Computed values

an N vacancy near the interface of HfO2 on GaN(0001), 0.9 Å into the GaN from interface 2, the N face, (000-1), of GaN against HfO2, at a site bonded to 3 Ga + 1 Hf by TASK (remark: one site in one model; the defect moves or rebonds away from this site; includes a wider rearrangement of the stack; the same calculation in HSE06 missed its lab check) => +3/-1 CTL relative to the GaN VBM 2.55 eV